Simulation summary

crystal & symmetry & case & functional & remark & result \\
\hline
NbSe3TeW & No. 156 & Br_Te center (site 2 of 2), sublattice concentration 1/6 & OFR2 & - & DOS within ~0.4 eV of EF 0.456 states/eV per atom \\
Cs2Ru4AsP3 & Amm2 & - & DFT (PBEsol) & - & DOS within ~0.4 eV of EF 0.515 states/eV per atom; shear modulus (VRH average) 30.48 GPa; isotropic Young's modulus in the Voigt–Reuss–Hill (VRH) scheme 75.93 GPa; maximum zone-centre phonon frequency ω_max of the modelled cell 408.1 1/cm; CsRu2As2–CsRu2P2 mixing energy (I4/mmm endmembers as reference) -1.968 meV atom⁻¹; Poisson's ratio (Voigt–Reuss–Hill average) 0.246 \\
C2GeSi3 & No. 3 & Sn_Ge center, sublattice concentration 1/4 & DFT (r2SCAN) & doubtful: the average over energy may be far from the value at the Fermi level itself, and can even change the other way & DOS within ~0.4 eV of EF 0.096 states/eV per atom \\
Ba3Zn2Sn2 & C2/m & Hg substituting for Zn, 1 in 8 & hybrid DFT (HSE06) & - & DOS within ~0.4 eV of EF 0.436 states/eV per atom \\
D019 SnTi3 & - & Ir_Sn center, sublattice concentration 1/6 & DFT (r2SCAN) & - & DOS within ~0.4 eV of EF 1.108 states/eV per atom \\
TiAl2 & I4/mmm & - & DFT (r2SCAN) & - & DOS within ~0.4 eV of EF 0.573 states/eV per atom \\
CoFe4Pt3 & No. 2 & - & DFT (r2SCAN) & - & DOS within ~0.4 eV of EF 0.617 states/eV per atom; degree of spin polarisation around EF -62.04 %; largest atomic spin magnetic moment 3.308 Bohr magnetons \\
S2SbSc4 & No. 11 & V_Sb⁰ center, cell size N_atoms = 28 & hybrid DFT (HSE06) & - & DOS within ~0.4 eV of EF 0.467 states/eV per atom \\
As2Au2BiPd2SbSr2 & No. 74 & - & rVV10 & - & DOS within ~0.4 eV of EF 0.427 states/eV per atom \\
Ge2HfRh3 & No. 194 & Hf_Rh⁰ center (14-fold site), cell size N_atoms = 36 & DFT (r2SCAN) & - & DOS within ~0.4 eV of EF 0.380 states/eV per atom \\
Pd3PtTe8 & No. 164 & In_Pd center (site 2 of 2), sublattice concentration 1/9 & HSE12 & - & DOS within ~0.4 eV of EF 0.292 states/eV per atom \\
GeInNa & No. 216 & Cd_Na center, sublattice concentration 1/8 & r2SCAN-L & - & DOS within ~0.4 eV of EF 0.149 states/eV per atom \\
IrSn2 & Fm-3m & - & vdW-DF3-opt1 & - & DOS within ~0.4 eV of EF 0.440 states/eV per atom \\
Ba2Bi3Pd4Sb & No. 21 & Pb_Bi center (4-fold site), sublattice concentration 1/9 & DFT (r2SCAN) & - & DOS within ~0.4 eV of EF 0.506 states/eV per atom \\
C2GeSiSn4 & No. 6 & - & DFT (PBEsol) & - & DOS within ~0.4 eV of EF 0.258 states/eV per atom \\
infinite-layer CuO2Sr & - & Ca_Sr center, sublattice concentration 1/8 & DFT (PBEsol) & - & DOS within ~0.4 eV of EF 0.204 states/eV per atom \\